Sc3Ir2Cu [Cmmm] was studied in DFT (r2SCAN), where its formation energy from the elements equals -0.85 eV per atom. Within DFT (r2SCAN), La5Ru2 [C2/c, monoclinic] is found to have a G of 14 GPa and a Young's modulus E of 38 GPa. BaScO3 [Pm-3m] was studied in DFT (r2SCAN), where its total magnetic moment per atom equals 0.20 Bohr magnetons per atom. Within Eliashberg theory (on r²SCAN's linear response, with PBEsol's spin-orbit correction), HfNbInC [P63mc, hexagonal] (spin-orbit: if heavy) is found to have a superconducting critical temperature Tc from the isotropic Eliashberg equations of 0.0 K, an anisotropic Eliashberg Tc with the r2SCAN functional (incl. SOC correction, if any) of 0.0 K, an electron-phonon interaction constant λ of 0.30, an ω_log (r2SCAN, with any SOC correction) of 21.9 meV, a linear specific heat coefficient γel (r2SCAN, incl. any SOC correction) of 3.78 mJ/(mol K²) and an electron–phonon coupling constant times mean square phonon energy (r2SCAN, including any spin–orbit correction) of 316 meV². The (110) surface of Mg3ZnS4 [Pmn21] was studied in DFT (r2SCAN), where its surface energy per unit area equals 0.59 J/m^2. Ca3HgO4 [Pmmn, orthorhombic] was studied in r²SCAN+rVV10, where its formation energy from the elements equals -2.46 eV per atom. KBaBO3 [C2/m] was studied in HSE06, on the structure from r²SCAN, where its HSE06 electronic dielectric constant equals 2.86. α2-Ti3Al was studied in DFT (PBEsol), where its resistivity of a square wire of width 8 nm at 300 K equals 43.1 micro-ohm cm. Within DFT (r2SCAN), the (3 3 1) facet of cubic Laves phase ScNi2 (no spin) is found to have a WF of 3.65 eV. Within DFT (r2SCAN), MgNbPd6 [P4/mmm, tetragonal] is found to have a bulk modulus of 171 GPa. Within DFT (r2SCAN), CuGaAl4Se8 [P-4, tetragonal] is found to have an integrated intensity of the strongest infrared band of 1170 km/mol per formula unit, a total integrated infrared absorption intensity per unit volume of 12.70 km/mol per Å³, a strength of the most intense infrared absorption line normalised to the summed strength of all lines of 28 % and a highest Γ-point phonon frequency without LO–TO splitting of 433 cm^-1. Cd2Sn2As3P [C2, monoclinic] was studied in r²SCAN+rVV10, where its crystallographic density Dx equals 5.47 g cm⁻³, its formation energy with respect to competing phases equals 2 meV per atom and its cohesive energy of the solid equals 2.96 eV per atom. LiTiPt2 [I4/mmm, tetragonal] was studied in G0W0 from r²SCAN, where its G0W0 electron lifetime at 2 eV equals 3.2 fs, its inelastic mean free path of electrons at 2 eV from one-shot GW equals 0.9 nm, its inelastic mean free path of electrons at 5 eV from one-shot GW equals 1.1 nm, its inelastic lifetime τ of 2 eV holes in the G0W0 approximation equals 12.9 fs and its hot-hole inelastic mean free path λh at 2 eV from one-shot GW equals 7.6 nm. Within DFT (r2SCAN), RaMg2Sb2O8 [R-3, rhombohedral] is found to have a crystallographic density Dx of 5.55 g cm⁻³, a formation energy with respect to competing phases of 152 meV per atom and a cohesive energy of the solid of 4.69 eV per atom. Sr2N [R-3m, rhombohedral] was studied in DFT (r2SCAN), where its G equals 11 GPa and its Young's modulus E equals 29 GPa. Within phonons alone in r²SCAN, at 300 K, Nb4Pd5 [I4/mmm] is found to have an electron λ_mfp(300 K) of 2.2 nm and a phonon-limited electrical resistivity at 300 K of 79.51 micro-ohm cm.